We ran optB88-vdW//rev-vdW-DF2 on the Langmuir–Hinshelwood step cyclo[C(C(CH)(CH3))CHCHC(CH3)CHCH](a) + O(a) → cyclo[C(C(CH)(CH3))CHCHC(CH2)CHCH](a) + OH(a) over Ru(10-11) (remark: not checked against measurements) and found that its surface reaction energy ΔE, each adsorbate in its own cell is 0.17 eV. We ran RPBE//r2SCAN+rVV10 on the reaction Ta(NMe2)5 → Ta(NMe2)4* + NMe2* (dissociative adsorption) on Mo(110) clean surface (1.12 nm² simulation cell) (remark: not checked against measurements) and found that its reaction energy with the separated reactants as the zero of energy, to the product is 0.91 eV and its energy change from the separated reactants to the product, at the best site located is -0.19 eV. We ran RPBE//r2SCAN+rVV10 on the reaction As (adatom) + Sb (top layer) → As (top layer) + Sb (adatom) (an adatom's exchange into the top layer) on clean GaSb(110) surface (1.58 nm² simulation cell) (remark: not checked against measurements) and found that its net energy change on reaction, ΔE is -0.27 eV. When the SiF2I2* → SiF2I* + I* step on the Si-terminated IrSi(011) slab (axes b < a < c) is calculated with r2SCAN+rVV10//rev-vdW-DF2 (remark: not checked against measurements), the surface reaction energy ΔE, each adsorbate in its own cell is -2.12 eV. When CH3N(C)CH3* + O* → CH3N(C)CH2* + OH* on W(110) is calculated with rev-vdW-DF2 (remark: not checked against measurements), the surface reaction energy ΔE, each adsorbate in its own cell is 0.92 eV. When the reaction Ni(CH2CHCH2)(Cp)* → Ni(CH2CHCH)(Cp)* + H* on Ni(111) is calculated with RPBE//rev-vdW-DF2 (remark: this method puts whole depositions too far uphill), the surface reaction energy ΔE, each adsorbate in its own cell is -1.20 eV. We ran optB88-vdW//r2SCAN+rVV10 on the reaction Ru(EtCp)(NC4H4) → RuC11H13N(H)* (in which the surface's O-H bond parts, with what it took from the surface in brackets; Ru(EtCp)(NC4H4) = (ethylcyclopentadienyl)(pyrrolyl)ruthenium) on amorphous MoO3 surface bearing 4.1 OH groups per square nanometer, a model of the native oxide on Mo metal (1.46 nm² periodic slab model) (remark: not checked against measurements; one patch of a glass that a learned potential made) and found that its final-state energy with products adsorbed, relative to reactants at infinite separation is -2.00 eV. We ran rev-vdW-DF2 on the splitting of surface-bound HCHO into surface-bound HCO and one hydrogen adatom on the nickel/silicon-terminated (010) face of NiSi (b the shortest axis, c the longest) (remark: not checked against measurements) and found that its surface reaction energy ΔE, each adsorbate in its own cell is 0.31 eV. We ran rev-vdW-DF2//r2SCAN+rVV10 on the reaction [C4H12NSi]* + Mo(C6H6)2 → [C4H12NSi]Mo(C6H6)* + C6H6 at a full inhibitor layer of bis(dimethylamino)dimethylsilane (bound by SiMe2(NMe2)2 + H* → SiC4H12N* + C2H7N; 2.1 per nm²), less one molecule per cell, on amorphous SiO2 with 4.1 OH per 100 Å² of surface (1.45 nm² periodic slab model) (remark: not checked against measurements; a structure isn't fully relaxed; one patch of a glass that a learned potential made; the reference layer relaxed to a lower form; the slab has a lower form) and found that its final-state energy with products adsorbed, relative to reactants at infinite separation is 1.58 eV and its ΔE_rxn (separated reactants → separated products) is 1.98 eV. We ran RPBE//rev-vdW-DF2 on the reaction Ir(cyclo[CCHCHCHCH])(CO)2* → Ir(CO)2* + cyclo[CCHCHCHCH]* on Ir(111) (remark: this method puts whole depositions too far uphill) and found that its surface reaction energy ΔE, each adsorbate in its own cell is 0.53 eV. We ran RPBE//rev-vdW-DF2 on Rh(C2H4)2–acac bond cleavage in Rh(C2H4)2(acac)*, leaving Rh(C2H4)2* and acac*, on Rh(111) (acac: acetylacetonate) (remark: this method puts whole depositions too far uphill) and found that its surface reaction energy ΔE, each adsorbate in its own cell is -0.17 eV. We ran rev-vdW-DF2//r2SCAN+rVV10 on the etch step (*Ge)2(*SiH)GeH + I(g) → (*Ge)2(*SiH)Ge• + HI(g) (I• taking H) on Si0.5Ge0.5(100)-2×1 capped with one H per dimer atom (in-plane supercell area: 1.22 nm2) (remark: not checked against measurements; one random arrangement of the alloy; without the halogen atom's spin-orbit coupling) and found that its ΔE_rxn (separated reactants → separated products) is -0.36 eV. When the reaction Ti(N(CH3)2)(NH2)(Cp)* → Ti(NH2)(Cp)* + N(CH3)2* on N/Ti-terminated TiN(100) is calculated with optB88-vdW//rev-vdW-DF2 (remark: this method puts whole depositions too far uphill), the surface reaction energy ΔE, each adsorbate in its own cell is 0.99 eV. We ran rev-vdW-DF2//r2SCAN+rVV10 on the reaction N-H* + SiH3Cl → N-SiH2Cl* + H2 on amorphous Si3N4 with 4.3 NH2 and 4.3 NH per nm² (1.16 nm² cell) (remark: not checked against measurements; its edge-sharing tetrahedra may be unusually reactive; one patch of a glass that a learned potential made; other bonds change too; the slab has a lower form) and found that its final-state energy with products adsorbed, relative to reactants at infinite separation is -1.14 eV, its ΔE_rxn (separated reactants → separated products) is -1.04 eV and its energy of desorption of the volatile product is 0.10 eV. When the reaction O-H* + PH2(tBu) → O-PH2* + isobutane (PH2(tBu) = (tert-butyl)phosphine) on amorphous Al2O3 with 7.2 OH per 100 Å² of surface (1.11 nm² periodic slab model) is calculated with HSE06-D3(BJ)//r2SCAN+rVV10 (remark: not checked against measurements; one patch of a glass that a learned potential made; other bonds change too; the slab has a lower form), the final-state energy with products adsorbed, relative to reactants at infinite separation is -1.12 eV, the ΔE_rxn (separated reactants → separated products) is -0.66 eV and the energy of desorption of the volatile product is 0.46 eV. We ran optB88-vdW//rev-vdW-DF2 on the reaction MoCl4* + Si* → MoCl3* + SiCl* on Si-terminated Mo3Si(110) (remark: this method puts whole depositions too far uphill) and found that its surface reaction energy ΔE, each adsorbate in its own cell is -0.33 eV.